First-principles data

V_Si^{0} in orthorhombic silicon diselenide (36-atom cell, Si-rich) was studied in PBE+D3(BJ), where its formation energy equals 3.53 eV.
V_Al^{0} in C16 CuAl2 (24-atom cell, Cu-rich) was studied in PET-OMat-S (machine-learned potential), where its formation energy equals 0.75 eV.
V_W^{0} in WNbS4 (space group P-6m2) (24-atom cell, from the pure elements) was studied in PBE+D3(BJ), where its formation energy equals 6.34 eV.
A neutral Ti vacancy in MoSi2-type Ti2Zn (space group I4/mmm) (27-atom cell, Zn-rich) was studied in DFT-PBE, where its formation energy equals 1.89 eV.